First-principles data

| crystal | theory | remark | result |
|---|---|---|---|
| Pmmn RuB2(001) on Fm-3m Cu(111), fit 2 | r2SCAN+rVV10 | - | W_sep 3.30 J m⁻²; minimum distance across the interface d_min 2.08 angstrom; contact potential difference Φ(RuB2) − Φ(Cu) -1.27 eV |
| hexagonal AlN (11-20) grown on monoclinic InTaO4 (010) | r2SCAN+rVV10 | - | W_sep 2.86 J m⁻²; minimum distance across the interface d_min 1.77 angstrom; interface dipole potential step ΔV -0.482 eV |
| orthorhombic Rb2PtS2 (001) grown on cubic AlAs (100), fit 2 | r2SCAN+rVV10 | - | W_sep 0.449 J m⁻²; minimum distance across the interface d_min 3.28 angstrom; interface dipole potential step ΔV -3.53 eV |
| trigonal MgBr2 (0001) grown on rhombohedral GeTe (11-20) | r2SCAN+rVV10 | - | W_sep 0.194 J m⁻²; minimum distance across the interface d_min 3.70 angstrom; interface dipole potential step ΔV -0.133 eV |
| cubic ZnSe (110) grown on cubic AlP (110) | r2SCAN+rVV10 | - | W_sep 1.72 J m⁻²; minimum distance across the interface d_min 2.31 angstrom; interface dipole potential step ΔV -0.0925 eV |
| monoclinic Nb2O5 (100) grown on orthorhombic SrCO3 (100) | r2SCAN+rVV10 | - | W_sep 1.21 J m⁻²; minimum distance across the interface d_min 2.25 angstrom; interface dipole potential step ΔV 0.870 eV |
| rhombohedral NiTiO3 (0001) grown on rhombohedral Bi2Se3 (0001) | r2SCAN+rVV10 | - | W_sep 0.549 J m⁻²; minimum distance across the interface d_min 2.63 angstrom; interface dipole potential step ΔV 0.0945 eV |
| Pm-3m NdZn(111) on P-3m1 Ba5Nb4O15(0001) | r2SCAN+rVV10 | this method failed a lab check: work of separation | W_sep 1.68 J m⁻² |
| hexagonal Mg (0001) grown on cubic V (111) | r2SCAN+rVV10 | - | W_sep 2.44 J m⁻²; minimum distance across the interface d_min 2.71 angstrom; contact potential difference Φ(Mg) − Φ(V) -0.0393 eV |
| cubic CoSi2 (111) grown on orthorhombic SnS (100) | r2SCAN+rVV10 | this method failed a lab check: work of separation | W_sep 0.588 J m⁻² |
| Fm-3m AgBr(110) on I-42d CuInSe2(110) | r2SCAN+rVV10 | - | W_sep 0.715 J m⁻²; minimum distance across the interface d_min 2.65 angstrom; interface dipole potential step ΔV 0.167 eV |
| tetragonal ZnP2 (001) grown on rhombohedral MgCN2 (01-12) | r2SCAN+rVV10 | - | W_sep 0.701 J m⁻²; minimum distance across the interface d_min 2.17 angstrom; interface dipole potential step ΔV 0.929 eV |